Compound, Theory, Binding energy of the pre-reaction complex [kJ mol⁻¹], ΔE‡_ins [kJ mol⁻¹], Energy of reaction [kJ mol⁻¹]
the insertion of GaH into H3Si-NH2, "OrbMol (a learned potential, on PBE0 structures)", 15.25, 78.07, -66.89
insertion of BCl into the H3Ge–Cl bond, MP2 (PySCF), 8.96, 33.59, -287.60